Crystal; Case; Method; Remark; Result
first intermediate in the aqueous cleavage of the Ge-Ge bond of Ge(OGeH3)2(GeH3)-GeH3 (a cluster model of germanium under its native oxide) by water; "3 further explicit waters, in pure water, associative path; at this point: adduct"; ωB97M-V/SMD//B3LYP-D4; -; "Ge-Ge WBO (bond to leaving group) 0.92; IAO charge on the central Ge atom 0.90 e; charge of the departing Ge atom in the intrinsic atomic orbital basis 0.23 e"
RuOF₄* dissociation to RuOF₃* + F* on Al/Ru(0001) with 13.8 Al atoms/nm²; 1.02 nm² cell; harmonic transition-state theory on rev-vdW-DF2; "this method missed its lab check on clean surfaces' barriers; may be too fast, as any rise to the separated fragments isn't counted; further bonds break past the saddle"; log10 of the reaction probability per gas-surface collision at 300 °C 0.0
amorphous SiOCN with 11% H (modelled as Si40O40N18C10H14); reaction Si-O + HBr → Si-Br + H-O of one molecule with one Si-O bond, at one 1.67 Å bond picked for a low product, with the attacked Si bonded to 3 O and 1 C, and the leaving O to 2 Si at an angle of 153° to the bond; r2SCAN on r2SCAN+rVV10 geometries; "the same calculation in r2SCAN+rVV10 missed its lab check on reaction energies; the glass is a bond-switching model"; energy change on reaction, starting from the free gas and the gas-free glass (negative when favoured) -0.05 eV
O vacancy with added H near the Si₄O₅N₂/Si(001) interface; 4.7 Å into the amorphous Si4O5N2 from interface 1; HSE06; one site in one model; "total spin magnetic moment (q = +1) 0.00 Bohr magnetons; d(H–Si), shortest bond of the H atom, q = +1 1.468 angstrom; q_IAO(H), charge state +1 -0.19 e"
clean wz-ZnO(101̄0) surface; "surface Zn atom (bonded to 3 O, and to N of the adsorbate; 0.1 Å above the adsorbate-free surface's top heavy atom; one of 2 alike) beside the adsorbed product of the step N2H4 → NHNH2* + H* (N2H4 dissociates at a bond to H), coverage 0.75 per nm²"; r2SCAN on r2SCAN+rVV10 geometries; the product may have lower forms; "ground-state partial charge on Zn from Bader analysis 1.26 e; Bader atomic charge q(Zn) in the core-hole final state, hole charge counted 1.84 e; spread of initial-state Zn 2p3/2 binding-energy shifts over like sites (maximum minus minimum) 0.31 eV"
non-crystalline InGaZnO₄ carrying 6.9 OH per nm² of surface; "C atom (bonded to 3 H and C; one of 4 alike) of intact adsorbed Hf(NEtMe)4, coverage 0.43 per nm²"; r2SCAN on r2SCAN+rVV10 geometries; "one small patch, and a learned potential made the glass; the surface is metastable, as it has a lower form; at best metastable, as a reacted form is lower"; "ground-state partial charge on C from Bader analysis 0.02 e; Bader atomic charge q(C) in the core-hole final state, hole charge counted -1.08 e; core-hole-induced increase in the adsorbate's Bader electron count (overestimates CT) 0.11; spread of initial-state C 1s binding-energy shifts over like sites (maximum minus minimum) 0.25 eV"
the aqueous cleavage of the Ge-O bond of Ge(OH)2F-OSiH3 (a cluster model of SiGe's oxide) by H3PO4; 3 further explicit waters, etchant at 1 mol/L, associative path; ωB97M-V/SMD//B3LYP-D4; this method missed its lab check; "electronic part (gas phase) of the Gibbs activation barrier at 25 °C 87.9 kJ mol⁻¹; continuum solvation contribution to ΔG‡ at 25 °C -36.7 kJ mol⁻¹; zero-point vibrational energy (ZPVE) contribution to the Gibbs energy of activation at 25 °C 3.0 kJ mol⁻¹; thermal enthalpy part of the Gibbs energy barrier at 25 °C -1.2 kJ mol⁻¹; activation entropy term −TΔS‡ at 25 °C 3.9 kJ mol⁻¹"
dissociation step *Mo(C₆H₆)₂ → *Mo(C₆H₆) + *C₆H₆ on O/Mo(110) with 4.6 O atoms per nm² already on the surface; 1.75 nm² cell; harmonic transition-state theory on r2SCAN+rVV10//rev-vdW-DF2; "the same calculation in rev-vdW-DF2 missed its lab check on clean surfaces' barriers; the path may rise further; any barrier to entering the layer is left out; only an estimate, as no saddle converged; may be too fast, as any rise to the separated fragments isn't counted"; log10 of the reactive uptake coefficient at 300 °C, excluding site blocking by the layer 0.0